DFT results

At the HSE06 hybrid DFT level, Pb15ZnS32 (No. 5) shows a cell volume per atom of 23.8 Å³/atom.
According to DFT (PBEsol), Mo7Tc2Pb (Cmcm) has a cell volume per atom of 16.4 Å³/atom.
According to r2SCAN meta-GGA, Sc5Ti2B8C2H2 (No. 166) has a ρ of 3.80 g/cm3, an energy above the lowest-energy combination of other phases of 72 meV per atom, an atomization energy per atom of 6.03 eV atom⁻¹ and a D(EF) of 0.20 per eV per atom.
At the r2SCAN meta-GGA level, 6H-perovskite Ba3TiIr2O9 shows a theoretical energy band gap of 0.00 eV.
At the r2SCAN meta-GGA level, Y2Pd (No. 140) shows a G of 15 GPa and an elastic modulus of 43 GPa.
At the the study of a defect (r2SCAN, along one configuration coordinate) level, a C dopant on a N site (C_N) in tetragonal CsN3 shows a defect emission linewidth (FWHM) at T = 300 K of 0.52 eV and a defect Huang-Rhys factor S of 18.6.
At the r2SCAN meta-GGA level, HfZr2C3 (No. 164) shows a magnetic moment per atom of 0.00 μ_B/atom.
According to r2SCAN+rVV10, Cs3Ga13As10 (No. 148) has an E_form of -0.41 eV atom⁻¹.